Simulation summary

Crystal & Case & Functional & ¹⁴N principal hyperfine coupling constant (smallest in magnitude) [MHz] & ¹⁴N principal hyperfine coupling constant (middle by magnitude) [MHz] & Largest-magnitude principal component of the nitrogen-14 hyperfine interaction [MHz] & Core polarisation term of the ¹⁴N isotropic HFCC [MHz] \\
\hline
wurtzite AlN & Zn–Ti complex (ZnAl–TiAl), charge +1, spin 1/2, about Cs symmetry, nucleus: N with 3 Al at 1.90 to 1.91 Å and 1 Zn at 2.21 Å, with the most spin & DFT-HSE06 & -12.2 & -12.2 & 75.2 & -29.1 \\